Calculated properties

LDA predicts that a neutral antimony-on-indium antisite defect (Sb_In) (site 1 of 3) in In3Ga4AlSb8 (indium gallium aluminum antimonide) (Cm) (48 atoms per supercell, pure elements as reference) (remark: doubtful: it includes the strain energy of another functional's geometry) has an energy of formation of 1.23 eV.
MACE-MPA-0 (machine-learned potential) gives a neutral Al vacancy (next to 5 Al, 1 Nb, 4 Ni and 4 Ru) in Nb2Ru3Ni3Al4 (P1) (36-atom cell, from the pure elements) an energy of formation of 2.71 eV.